Crystal, Space group, Case, Theory, Remark, Result
Al1 Ga2 N4 Sc1, Cmmm, "+3% (010) biaxial strain, out-of-plane dimension fixed", TPSS, -, E(ε) − E(0) 23.13 meV atom⁻¹; mean in-plane stress σ_∥ (positive = tensile) 12.09 GPa
MoPdNi2Ge2, P4mm, -1.5% uniaxial strain along [001], SevenNet-l3i5 (machine-learned potential), -, E(ε) − E(0) 1.556 meV atom⁻¹; uniaxial tensile stress (negative in compression) -2.416 GPa
manganese aluminum, Pm3̄m, under biaxial strain of -1% in the (111) plane, DFT-PBEsol, doubtful, E(ε) − E(0) 2.859 meV atom⁻¹
Pb2Ti3O8, C2/m, +1.5% biaxial strain in the (010) plane, DFT (LDA), -, E(ε) − E(0) 3.034 meV atom⁻¹; mean in-plane stress σ_∥ (positive = tensile) 2.400 GPa
O6 S1 Sr1 Zr1, P312, +3.6% shear deformation between [112̄0] and [0001], DFT (r2SCAN), -, E(ε) − E(0) 2.076 meV atom⁻¹; shear stress component 1.377 GPa
Al3 Cu2 Y1, P6/mmm, +3% shear deformation between [0001] and [112̄0], MACE-MPA-0 (machine-learned potential), -, E(ε) − E(0) 3.542 meV atom⁻¹; shear stress component 2.249 GPa
Ca1 Ge4 O9, C2, under biaxial strain of -0.5% in the (010) plane, rigid-ion Morse (force field), -, E(ε) − E(0) 0.443 meV atom⁻¹; mean in-plane stress σ_∥ (positive = tensile) -1.095 GPa
Ca10CuAg, I4/mmm, "+2.4% biaxial strain in the (110) plane, other dimensions held", PET-OMat-S (machine-learned potential), -, E(ε) − E(0) 5.869 meV atom⁻¹; mean in-plane stress σ_∥ (positive = tensile) 1.053 GPa
rocksalt aluminum nitride, -, under biaxial strain of -0.5% in the (001) plane, PET-OMat-S (machine-learned potential), -, E(ε) − E(0) 0.517 meV atom⁻¹; mean in-plane stress σ_∥ (positive = tensile) -2.043 GPa
Ca3 N6 W2, I4/mmm, "-3.6% (001) biaxial strain, out-of-plane dimension fixed", PET-MAD-S 1.6 (machine-learned potential), -, E(ε) − E(0) 48.72 meV atom⁻¹; mean in-plane stress σ_∥ (positive = tensile) -17.22 GPa
Al3 N4 Sc1, P3m1, under biaxial strain of -0.5% in the (0001) plane, DFT (r2SCAN), -, E(ε) − E(0) 0.741 meV atom⁻¹; mean in-plane stress σ_∥ (positive = tensile) -1.891 GPa
RuAl2, I4/mmm, -2.25% uniaxial strain along [110], GAM, -, E(ε) − E(0) 8.300 meV atom⁻¹; uniaxial tensile stress (negative in compression) -8.138 GPa
Al2 Ga1 N4 Sc1, Cmmm, uniaxial strain ε = +1.2% along [100], TM, -, E(ε) − E(0) 1.559 meV atom⁻¹; uniaxial tensile stress (negative in compression) 4.541 GPa
ilmenite-type calcium stannate, -, under biaxial strain of +2% in the (0001) plane, DFT-PBEsol, -, E(ε) − E(0) 9.534 meV atom⁻¹; mean in-plane stress σ_∥ (positive = tensile) 5.652 GPa
sphalerite-type cadmium telluride, -, uniaxial strain ε = +1% along [111], Stillinger-Weber (force field), -, E(ε) − E(0) 0.629 meV atom⁻¹; uniaxial tensile stress (negative in compression) 0.596 GPa
chalcopyrite cadmium silicon phosphide, -, uniaxial strain ε = +2.4% along [110], DFT (LDA), -, E(ε) − E(0) 3.850 meV atom⁻¹; uniaxial tensile stress (negative in compression) 2.491 GPa
Sn3S5Se, P31m, -0.75% biaxial strain in the (0001) plane, PET-OMAD-S+D3(BJ) (machine-learned potential), -, E(ε) − E(0) 1.093 meV atom⁻¹; mean in-plane stress σ_∥ (positive = tensile) -1.095 GPa
aluminum monoxycarbide, R3̄m, "+2.25% (101̄0) biaxial strain, out-of-plane dimension fixed", DFT (r2SCAN), -, E(ε) − E(0) 14.48 meV atom⁻¹; mean in-plane stress σ_∥ (positive = tensile) 10.14 GPa
magnesium orthosilicate, P3̄m1, under biaxial strain of +1% in the (0001) plane, DFT-PBEsol, -, E(ε) − E(0) 1.466 meV atom⁻¹; mean in-plane stress σ_∥ (positive = tensile) 2.198 GPa
half-Heusler ZrIrSb, -, under biaxial strain of -2.4% in the (001) plane, PET-OMat-S+D3(BJ) (machine-learned potential), -, E(ε) − E(0) 19.93 meV atom⁻¹; mean in-plane stress σ_∥ (positive = tensile) -6.660 GPa
Cu5 Pd3, Cmmm, uniaxial strain ε = +0.8% along [001], SevenNet-0 (machine-learned potential), -, E(ε) − E(0) 0.214 meV atom⁻¹; uniaxial tensile stress (negative in compression) 0.643 GPa
alpha-tin selenide, Pnma, +6.75% shear deformation between [010] and [100], optB88-vdW, -, E(ε) − E(0) 2.359 meV atom⁻¹; shear stress component 0.448 GPa
Na1 Rb1 S2 Zn1, C2/c, +1.8% shear deformation between [010] and [100], PET-OMat-S+D3(BJ) (machine-learned potential), -, E(ε) − E(0) 0.371 meV atom⁻¹; shear stress component 0.261 GPa
rhombohedral lanthanum aluminate, -, "-4.5% (0001) biaxial strain, out-of-plane dimension fixed", MACE-MPA-0 (machine-learned potential), -, E(ε) − E(0) 71.86 meV atom⁻¹; mean in-plane stress σ_∥ (positive = tensile) -24.74 GPa
Mg1 Pb1 S4 Sn1 Zn1, P2/m, uniaxial strain ε = -1.2% along [010], DFT-PBEsol, -, E(ε) − E(0) 0.657 meV atom⁻¹; uniaxial tensile stress (negative in compression) -0.861 GPa
Ag5 Ni1, Cmmm, "+1.5% (001) biaxial strain, out-of-plane dimension fixed", EAM (force field), -, E(ε) − E(0) 5.267 meV atom⁻¹; mean in-plane stress σ_∥ (positive = tensile) 3.339 GPa
cubic BAs, F-43m, +1.6% uniaxial strain along [110], mBEEF, -, E(ε) − E(0) 3.392 meV atom⁻¹; uniaxial tensile stress (negative in compression) 5.043 GPa
AcScTeO6, P312, "+2% uniaxial strain along [0001], other dimensions held", revTPSS, -, E(ε) − E(0) 2.189 meV atom⁻¹; uniaxial tensile stress (negative in compression) 2.896 GPa
mercury telluride, P4₂/mnm, "+1.5% (001) biaxial strain, out-of-plane dimension fixed", DFT (LDA), -, E(ε) − E(0) 4.455 meV atom⁻¹; mean in-plane stress σ_∥ (positive = tensile) 1.310 GPa
Cd1 Li1 Na1 O2, P3m1, under biaxial strain of -3% in the (112̄0) plane, r2SCAN+D4, -, E(ε) − E(0) 9.519 meV atom⁻¹; mean in-plane stress σ_∥ (positive = tensile) -4.314 GPa
bismuth sulfide, R3̄c, "uniaxial strain ∥ [0001]: +1.6%, transverse dimensions constant", SevenNet-0 (machine-learned potential), -, E(ε) − E(0) 1.172 meV atom⁻¹; uniaxial tensile stress (negative in compression) 0.833 GPa
Nb5 Pd1, Cmmm, under biaxial strain of -2% in the (010) plane, PET-OMat-S (machine-learned potential), -, E(ε) − E(0) 9.813 meV atom⁻¹; mean in-plane stress σ_∥ (positive = tensile) -4.610 GPa